First-principles data

## monoclinic C₇H₈As₂O₂ (Cc)
r2SCAN+D3(BJ) results
formation energy per atom: -0.12 eV atom⁻¹

## orthorhombic ZrTa₃Si₂ (Fmm2)
PBEsol results
formation energy per atom: -0.64 eV atom⁻¹

## trigonal Mg₄SnSiO₈ (P3m1)
MACE-MPA-0+D3(BJ) (machine-learned potential) results
formation energy per atom: -2.64 eV atom⁻¹

## tetragonal SrSnO₂Br₂ (P4mm)
r2SCAN+rVV10 results
formation energy per atom: -1.92 eV atom⁻¹

## MgYNi4 (F-43m)
mBEEF results
formation energy per atom: -0.40 eV atom⁻¹

## orthorhombic Mg₂Sc₂Pd₃Pt₉ (Fmm2)
BEEF-vdW results
remark: doubtful: it includes the strain energy of another functional's geometry
formation energy per atom: -0.75 eV atom⁻¹

## Ni3Ag7 (C2/m)
r²SCAN results
formation energy per atom: 0.24 eV atom⁻¹

## tetragonal SrMgAg₅ (I-4m2)
PET-MAD-S 1.6 (machine-learned potential) results
formation energy per atom: -0.20 eV atom⁻¹

## MgGeIn2O5 (P3m1)
HSE06 results
remark: doubtful: it includes the strain energy of another functional's geometry
formation energy per atom: -1.48 eV atom⁻¹

## monoclinic YSO (Cm)
MACE-MPA-0 (machine-learned potential) results
formation energy per atom: -2.36 eV atom⁻¹

## orthorhombic TiV₂CrN₄ (Imma), Imma-ordered, unlike-pair fraction 62%
SOGGA results
remark: doubtful: it includes the strain energy of another functional's geometry
formation energy per atom: -1.24 eV atom⁻¹

## tetragonal Ta₄RuCo₄Ni (P4/mmm)
PBEsol results
formation energy per atom: -0.15 eV atom⁻¹

## tetragonal Sr₄Ir₄Ga₂PbGe (I4mm)
r²SCAN results
formation energy per atom: -0.54 eV atom⁻¹

## orthorhombic AlNbRu₂Co₂ (Imm2)
r2SCAN+rVV10 results
formation energy per atom: -0.06 eV atom⁻¹

## Y4Li2InGa (R-3m)
LDA results
remark: doubtful: it includes the strain energy of another functional's geometry
formation energy per atom: -0.35 eV atom⁻¹

## tetragonal CuBiSb (I4mm)
PET-MAD-S 1.6 (machine-learned potential) results
remark: doubtful: it includes the strain energy of another functional's geometry
formation energy per atom: 0.28 eV atom⁻¹

## Sc8AsP3Sb4 (I4/mmm)
r2SCAN+SOC results
formation energy per atom: -1.30 eV atom⁻¹

## hexagonal TaAl₂ (P6₄22)
AM05 results
remark: doubtful: it includes the strain energy of another functional's geometry
formation energy per atom: -0.04 eV atom⁻¹

## monoclinic RuIrCu₃Al₅ (Cm)
PBEsol results
formation energy per atom: -0.43 eV atom⁻¹

## rhombohedral InGaAl₅N₇ (R3m)
HSE06 results
formation energy per atom: -1.06 eV atom⁻¹

## Li2Ba7Cd2P12O40 (P-1)
r²SCAN results
formation energy per atom: -2.73 eV atom⁻¹

## RbTaF6 (R-3m)
r2SCAN+rVV10 results
remark: doubtful: it includes the strain energy of another functional's geometry
formation energy per atom: -3.47 eV atom⁻¹

## Rb2Li2ZrS4 (P1)
PBEsol results
formation energy per atom: -1.29 eV atom⁻¹

## trigonal NaLuTe₂ (P3m1), P3m1-ordered, unlike-pair fraction 38%
PBEsol results
formation energy per atom: -1.08 eV atom⁻¹